DFT results

At the HSE level, ruthenium in an interstitial position in monoclinic HfO2 (space group P21/c) (charge +2, spin 1, about Ci symmetry, nucleus: Ru with 4 O at 2.00 Å and 2 Hf at 2.56 to 2.57 Å, part of the defect and with the most spin) (remark: transition-metal guests' couplings missed their lab check; the ground state is unsure; the orbital term is left out, and may be large) shows a ¹⁰¹Ru Fermi-contact hyperfine parameter of -40.4 MHz and an axial HFC constant b for Ru-101 (A_parallel = a + 2b) of 16.7 MHz.
At the PBEsol on HSE06 geometries level, ruthenium in an interstitial position in diamond cubic Si (charge +1, spin 1/2, about D2d symmetry, nucleus: Ru with 10 Si at 2.44 to 2.77 Å, part of the defect and with the most spin) (remark: transition-metal guests' couplings missed their lab check; the orbital term is left out, and may be large) shows a ¹⁰¹Ru Fermi-contact hyperfine parameter of 22.5 MHz and an axial HFC constant b for Ru-101 (A_parallel = a + 2b) of -12.5 MHz.